Simulation summary

Task: estimate the r2SCAN meta-GGA result for Au5 Ba1 [P6/mmm].
Answer: theoretical bandgap 0.0 eV
As measured, it has a band gap of 0 eV (a metal, no gap).

Q: What does r2SCAN meta-GGA give for the (21-30) surface of Al3 Ge2 Ni1 Sc3 [P-62m] (no spin)?
A: The surface energy per unit area is 1.4 J m⁻².

Task: estimate the r2SCAN+rVV10 result for the (2 0 -1) surface of ordered Cd₀.₃₇₅Zn₀.₆₂₅Br₂ [P2/m].
Answer: surface energy per unit area 0.2 J m⁻²

Q: What does HSE06 hybrid DFT give for Au3 Cu3 Ta2 Te8 [R3m]?
A: The theoretical bandgap is 1.7 eV.

Q: What does r2SCAN meta-GGA give for Gd1 Lu3 O6 [Ia-3] (temperature: 300)?
A: The Γ_4ph/Γ_total of heat-carrying phonons at room temperature (r2SCAN, BTE) is 2.5 %.

Task: estimate the strained cells' levels (r2SCAN, without spin-orbit coupling) result for Pb1 Te3 Th1 [Fddd] (temperature: 600, bands: hse06, carriers: holes, doping: 19).
Answer: hole deformation potential 1.1 eV

Task: estimate the r2SCAN meta-GGA result for the (02-21) surface of Al2 F12 Sn3 [R3c] (remark: perhaps lowered by a distortion).
Answer: surface energy per unit area 0.1 J m⁻²

Q: What does r2SCAN+rVV10 give for the (1 1 0) surface of trirutile-type magnesium tantalate?
A: The E_vac − E_VBM is 8.0 eV.

Q: What does r2SCAN meta-GGA give for Al4 Cu1 Li4 Si3 [P-43m]?
A: The average volume per atom is 17 Å^3/atom.

Q: What does HSE06 hybrid DFT give for O7 P2 Sn1 Zn1 [P-1]?
A: The theoretical lowest direct bandgap is 5.08 eV, the density ρ is 3.66 g/cm3 and the formation energy ΔEcp relative to the most competing phases is 35 meV/atom.

Q: What does r2SCAN+rVV10 give for the (1 1 1) surface of As1 In1 K1 Sb1 Zn1 [Pnma]?
A: The surface energy per unit area is 0.6 J m⁻².

Task: estimate the r2SCAN meta-GGA result for As1 Mo2 [P4/nmm].
Answer: average volume per atom 16 Å^3/atom